DFT results

compound & functional & remark & result \\
\hline
tetragonal Ga$_2$AsP(112) [zincblende (110)] on top of orthorhombic YF$_3$(010) & r2SCAN+rVV10 & - & work of separation 0.265 J/m²; shortest distance across 1.92 Å; interface dipole 0.257 eV \\
Fm-3m Pt(111) on Pnma Sr3SiO(100) & r2SCAN+rVV10 & this method failed a lab check: work of separation & work of separation 2.52 J/m² \\